DFT results

## gaseous SbCl3(PMe3), name: trichloro(trimethylphosphine)antimony
ωB97M-V without VV10//ωB97X-D3(BJ) results
total dipole moment: 5.30 D

## CoCp(CO)2 adsorbed on bare TiN(100), non-dissociative adsorption, θ = 0.86 nm⁻²
r²SCAN+rVV10 results
remark: partly dissociated, with a bond stretched by over 18%
energy cost of deforming the surface to its adsorbed geometry: 0.70 eV
molecular deformation energy on adsorption: 4.74 eV
ΔE_int of the deformed adsorbate and slab: -7.62 eV

## Al substituting for Si at the coincidence interface of tetragonal MoSi2(110) with bcc Ta(110), 1 solute per 1.06 nm², 3:7 surface unit cell match, twist angle 24.7°, Ta strain 1.4% and -3.1%
RPBE results
remark: not checked against measurements; an idealized interface, with no sites tried inside the Ta
lowest segregation energy, referenced to a substitutional site in bulk MoSi2 (negative values favour segregation): 0.15 eV

## bare Ru(0001), S atom (bonded to C, and to Ru of the surface) of intact adsorbed COS, coverage 0.99 per nm²
RPBE ΔSCF on r²SCAN+rVV10 geometries results
remark: not checked against measurements; at best metastable, as a reacted form is lower
ΔBE(S 2p3/2) vs. S bonded to C in COS(g) (adsorbate-free surface work function Φ added): -2.17 eV

## amorphous oxide with a metal composition of In:Ga:Zn = 5:1:3, O atom (bonded to 2 In and 2 Zn; 2.53 Å from the defect) at interstitial H (charge -1; as H on metal; nearest metals Zn at 1.7 Å, In at 1.9 Å, Zn at 2.5 Å, Ga at 2.9 Å and In at 3.2 Å)
LAK on r²SCAN geometries results
remark: such values missed their lab check; a learned potential made the glass; usually not the lowest form at this charge
C_Q (e²qQ/h) of ¹⁷O: 3.67 MHz

## wurtzite aluminium nitride, N vacancy defect adjacent to substitutional Li on the Al site, charge -2, spin 1/2, about Cs symmetry, nucleus: N with 4 Al at 1.86 to 1.94 Å, 4.79 Å from the atom with the most spin, mean of 2 alike
HSE results
¹⁴N HFC principal value Aii (lowest in magnitude): 22.8 MHz
nitrogen-14 hyperfine interaction tensor eigenvalue with the middle absolute value: 23.0 MHz
largest-magnitude principal value of the ¹⁴N hyperfine tensor: 28.7 MHz
core contribution to A_iso(¹⁴N): -1.36 MHz

## hexagonal InN (P63mc) with O substituting for 6.25% of the N atoms (2.0×10²¹ cm⁻³), neutral dopants in a periodic supercell, undoped r2SCAN lattice parameters, without SOC
TASK on r²SCAN geometries results
remark: not checked against measurements
free-electron count per dopant: 1

## Ga-Zn-O in the amorphous phase (Ga:Zn at. ratio 5:1), O atom (bonded to 3 Ga at 1.86 to 1.97 Å), quenched sample no. 3, free of defects
HSE06 on r²SCAN geometries results
remark: such values missed their lab check; a learned potential made the glass
C_Q (e²qQ/h) of ¹⁷O: 5.38 MHz

## hydroxylated m-HfO2(-111) slab with 2.3 singly coordinated and 2.3 bridge-bonded OH groups per nm² of surface, C atom (bonded to 3 H and F) of intact adsorbed CH3F, adsorbate coverage of 0.76 per nm²
r²SCAN on r²SCAN+rVV10 geometries results
ground-state Bader charge of C: 0.42 e

## reaction IrCp(CO)2* + O* → Ir(cyclo[CCHCHCHCH])(CO)2* + OH* on Ir(111) precovered with 5.0 O per nm², supercell area of 1.61 nm²
r²SCAN+rVV10//rev-vdW-DF2 results
remark: the same calculation in rev-vdW-DF2 missed its lab check on clean surfaces' barriers; the clean surface's cell may differ in width
change in transition-state energy from the clean surface, with both energies relative to the gas: 0.71 eV

## AlSb in F-43m, recoiling Sb atom, bonded to 4 Al, 144-atom cell at 0 K, kicked about 3° off [100], 52° from pointing at a bonded neighbour, on a line that passes 2.0 Å from the Al atom 4.7 Å ahead, one trajectory after a recoil of 13.1 eV
r²SCAN molecular dynamics results
residual Al vacancy count: 0.00
residual Sb vacancy count: 1
total number of atoms left in interstitial, off-lattice or antisite positions: 2
like-atom replacement count: 0.00
final distance of the primary recoil atom from its original lattice site: 5.3 Å

## amorphous oxide with a metal composition of In:Ga:Zn = 4:1:1, Ga atom (bonded to 4 O at 1.82 to 1.89 Å), quenched sample no. 6, free of defects
r²SCAN results
remark: such values missed their lab check; a learned potential made the glass
NQCC C_Q for Ga-71: -11.8 MHz
quadrupolar asymmetry parameter ηQ: 0.81